compound	symmetry	functional	remark	bulk modulus [GPa]
Ca4CdTe5	I4/mmm	PET-OMAD-S (machine-learned potential)	-	39
Cd2Zn2SeTe3	P-4m2	Stillinger-Weber (force field)	-	52
Ag7In	Fm-3m	HSE06	-	87
Sc2SeTe	P6_3/mmc	MACE-MPA-0 (machine-learned potential)	-	67
In3GaN2SbP	Cm	PET-OMAD-S (machine-learned potential)	-	80
Rh7Pt	Fm-3m	PBEsol	-	296
Al4Se3S2	C2/m	PBEsol	-	64
CdZn3Se2Te2	Pm	Stillinger-Weber (force field)	-	64
Ti6N2O	P-31m	SevenNet-0 (machine-learned potential)	-	144
Y3HfZr2P6	C2/m	PET-MAD-S 1.6 (machine-learned potential)	-	103
ZrAuLi	I4mm	SevenNet-0 (machine-learned potential)	doubtful: it relaxed to a cell whose proportions differ from the given one's by over 8%	95
Ta4Mo3	P6/mmm	SevenNet-l3i5 (machine-learned potential)	-	230
Rb2NaAgTiTe4	C222	PBEsol	-	16
Mo2Ru4RhAl	R-3m	PBEsol	-	275
AuPd2Zn	P4/mmm	HSE06	doubtful: it relaxed to a cell whose proportions differ from the given one's by over 8%	151
Hf3ZrZn2In2	I4mm	PET-OMAD-S (machine-learned potential)	-	104